Simulation summary

According to HISS, a neutral Hf-on-Ta antisite (site 3 of 3) in HfTa3Nb2N6 (space group P3m1) (48-atom cell) has a density of states within about 0.4 eV of the Fermi level of 0.131 states/eV per atom.
At the DFT (PBEsol) level, Mg2Cu3Si (space group P63/mmc) shows a density of states within about 0.4 eV of the Fermi level of 0.230 states/eV per atom.
According to hybrid DFT (HSE06), Ga substituting for Ge in Ba2Mg6Ge3 (space group P31m) (1 in 9) has a density of states within about 0.4 eV of the Fermi level of 0.321 states/eV per atom.
At the r2SCAN-L level, Na substituting for Si in C40 TaSi2 (space group P6422) (16.7% Na) shows a density of states within about 0.4 eV of the Fermi level of 0.456 states/eV per atom.
At the hybrid DFT (HSE06) level, a neutral palladium-on-hafnium antisite defect in Pd3Hf (space group Pm-3m) (32-atom cell) (remark: doubtful) shows a density of states within about 0.4 eV of the Fermi level of 0.173 states/eV per atom.
At the DFT (r2SCAN) level, antimony replacing phosphorus in tricopper phosphide (space group P63cm) (1 in 6) shows a density of states within about 0.4 eV of the Fermi level of 0.147 states/eV per atom.
According to WC, a neutral Ba vacancy (site 2 of 2) in Ba3Sc2TaO9 (space group P-3m1) (30-atom cell) has a density of states within about 0.4 eV of the Fermi level of 0.708 states/eV per atom.
At the vdW-DF2 level, a neutral vacant platinum site (site 1 of 4) in Ni3Pt4CoSi8 (space group Pm) (32-atom cell) shows a density of states within about 0.4 eV of the Fermi level of 0.279 states/eV per atom.